Calculated properties

- AsPS3 in Ima2, No. 46: r2SCAN+rVV10 ⟨q_Bader⟩(As) 0.73 e, ⟨q_Bader⟩(P) 1.26 e, ⟨q_Bader⟩(S) -0.66 e
- ZrTi in Amm2, No. 38: r2SCAN ⟨q_Bader⟩(Zr) -0.05 e, ⟨q_Bader⟩(Ti) 0.05 e
- C18H28N2O9 in C2: r2SCAN+rVV10 ⟨q_Bader⟩(C) 0.20 e, ⟨q_Bader⟩(H) 0.28 e, ⟨q_Bader⟩(O) -1.00 e, ⟨q_Bader⟩(N) -1.16 e
- La2Mg3Al in R-3m, No. 166: r2SCAN ⟨q_Bader⟩(La) 0.88 e, ⟨q_Bader⟩(Al) -2.33 e
- LaScGaAl in F-43m, No. 216: r2SCAN ⟨q_Bader⟩(La) 1.04 e, ⟨q_Bader⟩(Sc) 1.37 e, ⟨q_Bader⟩(Ga) -1.24 e, ⟨q_Bader⟩(Al) -1.18 e
- Mg5CuIn4 in P4/mmm, No. 123: r2SCAN ⟨q_Bader⟩(Mg) 1.46 e, ⟨q_Bader⟩(Cu) -1.92 e, ⟨q_Bader⟩(In) -1.35 e
- NbGe in P212121, No. 19: r2SCAN ⟨q_Bader⟩(Nb) 0.84 e, ⟨q_Bader⟩(Ge) -0.84 e
- BaPdIn in C2/m, No. 12: r2SCAN ⟨q_Bader⟩(Ba) 1.21 e, ⟨q_Bader⟩(Pd) -0.91 e, ⟨q_Bader⟩(In) -0.31 e